First-principles data

Formula	Method	Remark	Result
tetragonal RbAgO (100) on cubic MgAl2O4 (111)	r2SCAN+rVV10	-	work of separation per unit area 2.25 J/m²; shortest interatomic distance across the interface 1.70 Å; interface dipole 0.07 eV
Rh (111)/GeO2 (0001) (quartz type)	r2SCAN+rVV10	-	interfacial distance 2.65 Å
Ta5Sb4/Ge (111)	r2SCAN with HSE06 band edges	this method failed its lab check	n-type SBH 0.60 eV; p-type SBH 0.05 eV
PtSi/ZnTe (001)	r2SCAN with HSE06 band edges	this method failed a lab check: a barrier's change between two contacts on one III–V crystal; this method failed a lab check: a barrier's change between two nitrides or other such compounds on Si or Ge	n-type SBH 0.93 eV; p-type SBH 1.03 eV
Pm-3m LaAlO3(110), distorted by relaxation, on Fm-3m Pd(110)	r2SCAN+rVV10	this method missed its lab check	out-of-plane static dielectric constant of the film material (bulk value) 29.5; high-frequency relative permittivity ε_∞ of the film's bulk crystal along the interface normal 4.48
P-3m1 HfS2(0001) on R-3m Ba3As2O8(0001)	r2SCAN+rVV10	-	work of separation per unit area 0.26 J/m²; shortest interatomic distance across the interface 3.32 Å; interface dipole 0.41 eV
amorphous MgSrO2 on GaN	dielectric-dependent PBE0	a learned potential made the glass	calculated insulator bandgap E_g 4.921 eV
cubic LuPd (110) on hexagonal Nb3Se4 (10-10)	r2SCAN+rVV10	-	work of separation per unit area 1.98 J/m²; shortest interatomic distance across the interface 2.81 Å; work function difference (LuPd minus Nb3Se4) -1.51 eV